{"formula": "NbRh", "sg": "No. 51", "case": "(101) face, top layer Rh, then Nb", "xc": "DFT-r2SCAN", "specific surface energy [J/m^2]": 2.67}
{"formula": "La5YP6", "sg": "C2/m", "case": "(10-1) surface, ending in La5YP6 over La5YP6", "xc": "r2SCAN+rVV10", "specific surface energy [J/m^2]": 0.82}
{"formula": "Ag2BaMgO8V2", "sg": "No. 147", "case": "(10-10) face, top layer AgO (out of AgVO2), then VO (out of AgVO2) and O", "xc": "DFT-r2SCAN", "specific surface energy [J/m^2]": 0.87}
{"formula": "NaCdVO4", "sg": "Cmcm", "case": "(110) surface, ending in O over V, Na and 2 O", "xc": "DFT-r2SCAN", "specific surface energy [J/m^2]": 0.94}
{"formula": "Sr2Mn2SnO8", "sg": "C2/m", "case": "(100) surface, ending in Sr over 4 O", "xc": "r2SCAN+U", "specific surface energy [J/m^2]": 1.03}
{"formula": "Mg2MnN4Sr", "sg": "No. 31", "case": "(110) face, top layer Sr, then N", "xc": "DFT-r2SCAN", "specific surface energy [J/m^2]": 1.12}
{"formula": "F4LaRb", "sg": "No. 62", "case": "(001) face, top layer Rb, then F", "xc": "DFT-r2SCAN", "specific surface energy [J/m^2]": 0.38}
{"formula": "Ge4Lu6O17", "sg": "No. 13", "case": "(10-1) face, top layer O (out of LuO3), then O, Ge, Lu, 2 O, LuO2 (out of LuO3) and LuO", "xc": "DFT-r2SCAN", "specific surface energy [J/m^2]": 1.32}
{"formula": "Ba(OH)2·H2O", "sg": "No. 26", "case": "(110) face, top layer O (out of OH), then H (out of OH) and BaH", "xc": "r2SCAN+rVV10", "specific surface energy [J/m^2]": 0.56}
{"formula": "β-AlCaF5", "case": "(011) face, top layer F, then 2 F and Al", "xc": "DFT-r2SCAN", "specific surface energy [J/m^2]": 0.65}
{"formula": "F3NSr3", "sg": "No. 221", "case": "(210) face, top layer half a layer of SrF2, then Sr2NF", "xc": "DFT-r2SCAN", "specific surface energy [J/m^2]": 0.78}
{"formula": "spinel In2MgO4", "sg": "No. 227", "case": "(100) face, top layer half a layer of Mg, then In2O4", "xc": "DFT-r2SCAN", "specific surface energy [J/m^2]": 1.24}
{"formula": "EuPt2", "sg": "Fd-3m", "case": "(111) surface, ending in half a plane of Pt over Eu", "xc": "DFT-r2SCAN", "specific surface energy [J/m^2]": 1.39}
{"formula": "FO3PSn", "sg": "No. 14", "case": "(010) face, top layer OF, then Sn", "xc": "r2SCAN+rVV10", "specific surface energy [J/m^2]": 0.18}
{"formula": "LiMnO4P", "sg": "No. 63", "case": "(011) face, top layer Li, then 4 O, P and 2 Mn", "xc": "r2SCAN+U", "specific surface energy [J/m^2]": 0.75}
{"formula": "Bi2Ir2O7", "sg": "Fd-3m", "case": "(100) surface, ending in half a plane of Bi2Ir2 over O", "xc": "DFT-r2SCAN", "specific surface energy [J/m^2]": 1.31}